{"compound": "amorphous In-Ga-Zn-O (In:Ga:Zn = 1:1:4)", "system": "Zn atom (with a share of the trapped electrons; neighbours O at 1.95, 2.00 and 2.15 Å; nearest metal In at 2.72 Å; 1.75 Å from the defect) at an O vacancy (charge 0; the missing O was bonded to 2 In and 2 Zn; nearest metals In at 1.5 Å, Zn at 1.8 Å, Zn at 2.2 Å, Ga at 3.0 Å and In at 3.1 Å)", "method": "LAK ΔSCF on r2SCAN geometries", "remark": "not checked against measurements; a learned potential made the glass", "core-electron binding energy shift ΔCEBE of Zn 2p from the Zn mean in the defect-free film [eV]": 0.22}
{"compound": "amorphous In-Ga-Zn-O (In:Ga:Zn = 1:2:1)", "system": "Zn atom (neighbours O at 1.90, 1.93 and 1.94 Å; H at 1.62 Å; nearest metal Zn at 3.05 Å; 1.62 Å from the defect) at an O vacancy holding two H (charge 0; as two H on metals; the missing O was bonded to 2 In, 1 Ga and 1 Zn; nearest metals Zn at 2.1 Å, In at 2.2 Å, Ga at 2.3 Å, In at 2.4 Å and In at 3.3 Å)", "method": "LAK ΔSCF on r2SCAN geometries", "remark": "not checked against measurements; a learned potential made the glass", "core-electron binding energy shift ΔCEBE of Zn 2p from the Zn mean in the defect-free film [eV]": -0.44}
{"compound": "amorphous Ga-Zn-O with Ga:Zn = 1:5", "system": "Zn atom (neighbours O at 1.94 and 2.13 Å; H at 1.70 Å; nearest metal Zn at 2.43 Å; 1.61 Å from the defect) at an O vacancy with one H 2.4 Å away (charge -1; as H on metal; the missing O was bonded to 4 Zn; the metals nearest to the vacant site are Zn at 1.6 Å, Zn at 1.6 Å, Zn at 1.8 Å, Zn at 2.3 Å and Zn at 3.2 Å)", "method": "HSE06 ΔSCF on r2SCAN geometries", "remark": "not checked against measurements; a learned potential made the glass; the structure isn't a minimum in HSE06; it may ionize in a larger cell; metals trap two of the electrons, and in HSE06 such forms are almost never as stable as charge +1; without the cell's charged background, about 0.2 eV higher per unit of positive charge", "core-electron binding energy shift ΔCEBE of Zn 2p from the Zn mean in the defect-free film [eV]": -0.20}
{"compound": "amorphous In-Zn-O with In:Zn = 1:2", "system": "Zn atom (neighbours O at 1.95, 1.97 and 1.98 Å; H at 1.65 Å; nearest metal In at 2.87 Å; 1.64 Å from the defect) at interstitial H (charge -1; as H on metal; nearest metals Zn at 1.6 Å, In at 2.2 Å, Zn at 2.4 Å, Zn at 3.1 Å and In at 3.3 Å)", "method": "LAK ΔSCF on r2SCAN geometries", "remark": "not checked against measurements; a learned potential made the glass; usually not the lowest form at this charge; without the cell's charged background, about 0.2 eV higher per unit of positive charge", "core-electron binding energy shift ΔCEBE of Zn 2p from the Zn mean in the defect-free film [eV]": -0.40}
{"compound": "amorphous Ga-Zn oxide (Ga:Zn = 5:1)", "system": "Zn atom (neighbours O at 1.95, 1.97, 1.98 and 2.00 Å; nearest metal Ga at 3.16 Å), defect-free, quenched sample 8", "method": "r2SCAN ΔSCF", "remark": "not checked against measurements; a learned potential made the glass", "core-electron binding energy shift ΔCEBE of Zn 2p from the Zn mean in the defect-free film [eV]": -0.03}
{"compound": "amorphous Ga-Zn oxide (Ga:Zn = 1:2)", "system": "Zn atom (neighbours O at 1.95, 1.96 and 2.05 Å; H at 1.64 Å; nearest metal Zn at 2.65 Å; 1.64 Å from the defect) at an O vacancy holding two H (charge +2; as one H on metal and a hydroxyl; the missing O was bonded to 1 Ga and 3 Zn; nearest metals Zn at 1.7 Å, Zn at 2.0 Å, Zn at 2.9 Å, Ga at 3.0 Å and Zn at 3.1 Å)", "method": "HSE06 ΔSCF on r2SCAN geometries", "remark": "not checked against measurements; a learned potential made the glass; includes a lasting rearrangement of the glass; without the cell's charged background, about 0.2 eV higher per unit of positive charge", "core-electron binding energy shift ΔCEBE of Zn 2p from the Zn mean in the defect-free film [eV]": 0.93}
{"compound": "amorphous Ga-Zn-O with Ga:Zn = 1:1", "system": "Zn atom (neighbours O at 1.93, 1.93 and 2.06 Å; H at 1.74 Å; nearest metal Zn at 2.76 Å; 1.74 Å from the defect) at interstitial H (charge -1; as H on metal; nearest metals Zn at 1.7 Å, Zn at 1.8 Å, Zn at 2.3 Å, Zn at 2.4 Å and Zn at 2.7 Å)", "method": "LAK ΔSCF on r2SCAN geometries", "remark": "not checked against measurements; a learned potential made the glass; usually not the lowest form at this charge; includes a lasting rearrangement of the glass; without the cell's charged background, about 0.2 eV higher per unit of positive charge", "core-electron binding energy shift ΔCEBE of Zn 2p from the Zn mean in the defect-free film [eV]": 0.04}
{"compound": "amorphous In-Zn-O with In:Zn = 1:5", "system": "Zn atom (with a share of the trapped electrons; neighbours O at 1.90, 2.10 and 2.14 Å; nearest metal Zn at 2.44 Å; 2.01 Å from the defect) at an O vacancy (charge 0; the missing O was bonded to 1 In and 3 Zn; nearest metals Zn at 1.5 Å, Zn at 2.0 Å, Zn at 2.4 Å, In at 2.5 Å and Zn at 3.1 Å)", "method": "HSE06 ΔSCF on r2SCAN geometries", "remark": "not checked against measurements; a learned potential made the glass", "core-electron binding energy shift ΔCEBE of Zn 2p from the Zn mean in the defect-free film [eV]": -0.08}